Calculated properties

Compound, Case, Functional, Remark, Result
fluorine–antimony neutral-atom pair in isolation, "lowest state found, head-on (180° c.m. scattering), c.m. energies", scalar-relativistic LDA, not checked against measurements, closest-approach distance at 1000 eV 0.4842 Å; closest-approach distance at 3000 eV 0.3166 Å
nitrogen–gallium neutral-atom pair in isolation, "lowest state found, head-on (180° c.m. scattering), c.m. energies", scalar-relativistic CCSD(T), not checked against measurements, closest-approach distance at 1000 eV 0.3796 Å; closest-approach distance at 3000 eV 0.2354 Å
nitrogen–tantalum neutral-atom pair in isolation, "lowest state found, head-on (180° c.m. scattering), c.m. energies", scalar-relativistic MP2, "not checked against measurements; less sure, as one determinant describes the pair poorly", closest-approach distance at 300 eV 0.657 Å
an isolated pair of neutral Cu and Ru atoms, "lowest electronic state found, head-on collision, by centre-of-mass energy", scalar-relativistic CCSD(T), "not checked against measurements; less sure, as one determinant describes the pair poorly", closest-approach distance at 10 eV 1.521 Å; closest-approach distance at 30 eV 1.293 Å; closest-approach distance at 100 eV 1.042 Å